Simulation summary

[DFT-r2SCAN] BaSr2In2O6 (I4mm, no. 107): nearest neighbours (In–O) = 2.06 Å, nearest neighbours (Sr–O) = 2.45 Å, nearest neighbours (Ba–O) = 2.47 Å
[DFT-r2SCAN] Nb2Ni9Cu (P4/mmm): states at the Fermi level = 0.43 per eV per atom
[DFT-r2SCAN] Sc2Ag2Al (Cmmm, no. 65): net magnetic moment = 0.1 μB per atom
[r2SCAN+rVV10] CaYSb (I4/mmm, no. 139): colour CIELAB (L*) = 63, colour CIELAB (a*) = 1, colour CIELAB (b*) = -10, colour CIELAB (C*) = 10
[r2SCAN+rVV10] C12H13ClO (Cc, no. 9): energy above hull = 256 meV/atom, cohesive energy = 4.75 eV/atom, density = 1.30 g/cm³
[DFT-r2SCAN] Rb2Sc4O7 (P-31m, no. 162): electrons per atom (filled shells, Rb 4p) = 6.0, band centre from the valence band top (filled shells, Rb 4p) = -9.78 eV, electrons per atom (filled shells, Sc 3d) = 1.2, band centre from the valence band top (filled shells, Sc 3d) = -1.92 eV, electrons per atom (filled shells, O 2p) = 5.0, band centre from the valence band top (filled shells, O 2p) = -1.45 eV
[DFT-r2SCAN] Ti7Cr6 (C2/m): nearest neighbours (Cr–Cr) = 2.41 Å, nearest neighbours (Ti–Ti) = 2.53 Å, nearest neighbours (Ti–Cr) = 2.56 Å
[DFT-r2SCAN] Pd6Au3Sb (P21/m, no. 11): field gradient Vzz (Sb) = -8.26 ×10²¹ V/m², field gradient's asymmetry (Sb) = 0.97, quadrupole coupling size (Sb) = 109 MHz, highest NQR line (Sb) = 28.8 MHz
[DFT-r2SCAN] LaScRhSi2 (I-4m2, no. 119): permittivity at 633 nm (ε1) = 12, permittivity at 633 nm (ε2) = 24
[DFT-r2SCAN] NaI3O8 (P-4, no. 81): mean Bader basin volume (Na) = 9.1 Å³, mean Bader basin volume (I) = 16.2 Å³, mean Bader basin volume (O) = 16.6 Å³
[DFT-r2SCAN] Ba2HfO4 (Pbam, no. 55): elastic constant (C11) = 177 GPa, elastic constant (C12) = 101 GPa, elastic constant (C13) = 50.8 GPa, elastic constant (C22) = 141 GPa, elastic constant (C23) = 61.2 GPa, elastic constant (C33) = 219 GPa
[DFT-r2SCAN] NaPaN2 (R-3m, no. 166): electron mass (in the ab plane) = 6.5 m_e, electron mass (along c) = 2.0 m_e
[DFT-r2SCAN] Y2AgAl (P4/mmm, no. 123): quadrupole coupling size (Al) = 6.37 MHz, highest NQR line (Al) = 1.91 MHz
[r2SCAN+U] double perovskite NaHoNiWO6: electron mass (along b) = 4.2 m_e, electron mass (at 20° from [101]) = 41 m_e
[DFT-r2SCAN] MgRhCuIn (Pmmm): nearest neighbours (Cu–In) = 2.72 Å, nearest neighbours (Mg–Rh) = 2.72 Å
[DFT-r2SCAN] CoRh2Pt6 (Fmmm, no. 69): states at the Fermi level = 0.96 per eV per atom
[DFT-r2SCAN] Hf6RuZn (I4/mmm, no. 139): mean Bader charge (Hf) = 0.52 e, mean Bader charge (Ru) = -1.97 e, mean Bader charge (Zn) = -0.94 e
[r2SCAN+U+rVV10] MnV2Br6 (C2/m, no. 12): field gradient Vzz (Mn) = 0.31 ×10²¹ V/m², field gradient's asymmetry (Mn) = 0.00, quadrupole coupling size (Mn) = 2.46 MHz, highest NQR line (Mn) = 0.737 MHz, field gradient Vzz (V) = 0.28 ×10²¹ V/m², field gradient's asymmetry (V) = 0.26
[r2SCAN+U shifted to the HSE06 gap] NaCo(CO3)2 (R-3, no. 148): refractive index at 589 nm (across c) = 2.09, refractive index at 589 nm (along c) = 1.70
[r2SCAN+rVV10] Cs5InCl6 (C2/m, no. 12): mean electron effective mass = 1.90 electron masses
[DFT-r2SCAN] Zr2CoSn2 (C2/m, no. 12): elastic constant (C44) = 86.8 GPa, elastic constant (C55) = 50.6 GPa, elastic constant (C66) = 58.0 GPa, elastic constant (C15) = 0.9 GPa, elastic constant (C25) = 6.1 GPa, elastic constant (C35) = 3.9 GPa
[DFT-HSE06] CuPt2Te4 (Cmmm, no. 65): calculated band gap with spin-orbit coupling = 0.00 eV
[r2SCAN+rVV10] Tl6WCl12 (R-3, no. 148): mean Bader charge (Tl) = 0.76 e, mean Bader charge (W) = 2.36 e, mean Bader charge (Cl) = -0.57 e
[DFT-r2SCAN] Sc2AgAu (P4/mmm, no. 123): absorption of a small sphere in water (400 to 700 nm) = 27 μm²/μm³, absorption of a small sphere in water (700 to 1350 nm) = 9.9 μm²/μm³
[DFT-r2SCAN] Li3AgCl4 (Pmn21, no. 31): hole mass (along c) = 1.9 m_e, hole mass (along a) = 6.8 m_e
[DFT-r2SCAN] Mg6ZnIn2 (P-62m, no. 189): mean Bader charge (Mg) = 1.41 e, mean Bader charge (Zn) = -3.28 e, mean Bader charge (In) = -2.58 e
[DFT-r2SCAN] Ga2SnF8 (P-3m1, no. 164): field gradient Vzz (Ga) = 4.08 ×10²¹ V/m², field gradient's asymmetry (Ga) = 0.00, quadrupole coupling size (Ga) = 16.9 MHz, highest NQR line (Ga) = 8.44 MHz, field gradient Vzz (Sn) = 7.86 ×10²¹ V/m², field gradient's asymmetry (Sn) = 0.00
[DFT-r2SCAN] Ir4Au2B3 (Amm2, no. 38): permittivity at 633 nm (ε1) = 2.7, permittivity at 633 nm (ε2) = 18
[DFT-r2SCAN] Pd12ZnAl3 (P4/mmm): mean interband ε2 from 800 to 2500 nm = 29
[r2SCAN + spin-orbit coupling] Ag2Zr3OF12 (R-3m): valence spin splitting = 0.00 meV, valence spin splitting coefficient α = 0.00 eV Å, conduction spin splitting = 0.00 meV, conduction spin splitting coefficient α = 0.00 eV Å
[DFT-r2SCAN] ZnTaO3 (P-1): distance to the next valence band = 1.22 eV
[DFT-r2SCAN] Ir2B (P63/mmc, no. 194): electrons per atom (filled shells, Ir 5d) = 7.8, band centre from the Fermi level (filled shells, Ir 5d) = -3.94 eV, electrons per atom (filled shells, B 2p) = 2.4, band centre from the Fermi level (filled shells, B 2p) = -5.60 eV